With DFT (PBEsol), we obtain for SnCs$_{2}$GeBrCl$_{5}$ in Pmmm an energy of formation of -1.4 eV per atom.
Calculations on the (110) Al$_{2}$RhLi surface in Fm$\bar{3}$m (8.5 Å film) with DFT (PBEsol) yield a density of states within about 0.2 eV of the Fermi level of 0.439 states/eV per atom.
With DFT (PBEsol), we obtain for the (10$\bar{1}$0) Cd$_{6}$Te$_{5}$Se surface in P31m (20.8 Å film) (remark: doubtful: it includes the strain energy of another functional's geometry) a surface energy of 0.2 J/m².
Calculations on the (110) surface of L10 FePt in P4/mmm (11.4 Å film) with DFT (PBEsol) yield a work function of 5.0 eV.
With DFT (PBE), we obtain for a neutral Ge-on-Si antisite (site 2 of 2) in GeSi5N8 in I-4 (28-atom cell) a mean outward shift of the defect site's first shell of neighbours of 0.092 Å and a largest shift of a host atom of 0.097 Å.
Calculations on an aluminum substitutional on antimony (next to 2 S, 1 Se and 3 Te) in monoclinic S1 Sb2 Se1 Te1 in P2/m, No. 10 (1/16 substitution) with DFT-LDA yield a calculated widest gap near the Fermi level of 0.548 eV and a calculated gap between filled and empty levels of 0.548 eV.
Calculations on AlInZnS$_{4}$ in R3m with DFT (PBE) yield a hole mass (harmonic mean over directions) of 0.991 m_e, a shear modulus (Hill average) of 27.29 GPa, a Young's modulus (Hill average) of 73.00 GPa, an elastic constant C11 of 109.5 GPa and an elastic constant C12 of 63.47 GPa.
Calculations on oxygen incorporated on the carbon sublattice (O$_\text{C}$) (next to 6 Mo) in Mo$_{3}$WC$_{4}$ in P6$_{3}$/mmc (1 in 16) with DFT (PBE) yield a density of states within about 0.4 eV of the Fermi level of 0.304 states/eV per atom.
Calculations on cadmium incorporated on the gallium sublattice (Cd$_\text{Ga}$) in GaBAs$_{2}$ in R3m (1 in 7) with PET-OMAD-S+D3(BJ) (machine-learned potential) yield a substitution energy of 1.4 eV.
Calculations on Al$_{5}$Mg in C2/m with DFT (PBEsol) yield a lattice constant a of 14.94 Å, a lattice constant b of 2.919 Å, a lattice constant c of 4.983 Å, a density of 2.581 g/cm³, a mean distance to the nearest neighbour of 2.843 Å and a β of the conventional cell of 109.5 °.
Calculations on the (101) ZrO$_{2}$ surface in P4$_{2}$/nmc (8.8 Å film) with DFT (PBEsol) yield a calculated band gap of 3.6 eV. Experimentally, bulk ZrO2 (tetragonal, P42/nmc) has a band gap of 5.8 eV.
Calculations on a neutral tungsten vacancy (V$_\text{W}$) in TiWO$_{4}$ in P$\bar{4}$2$_{1}$m (24-atom cell, from the pure elements) with optB88-vdW (remark: doubtful: it includes the strain energy of another functional's geometry) yield a defect formation energy of 1.2 eV.
Calculations on TiHfSi$_{4}$ in P2/c with DFT (PBEsol) yield a shortest distance between two atoms of 2.507 Å.
Calculations on the (010) AlSc$_{2}$YN$_{4}$ surface in C2/m (8.0 Å film) with DFT (PBEsol) yield an ionization potential of 3.4 eV.
With MACE-MPA-0 (machine-learned potential), we obtain for a sheet of InGaSe2 a mean in-plane Young's modulus of the sheet of 57.08 N/m and an energy of mixing from InSe and GaSe as such sheets of 5.501 meV/atom.
Calculations on the (110) surface of CdHgTe2 in Pmc21 (4.0 Å film) with r2SCAN meta-GGA yield a mean distance to the nearest neighbour of 2.772 Å, a distance between the film's outermost nuclei of 2.109 Å and a shortest distance between two atoms of 2.770 Å.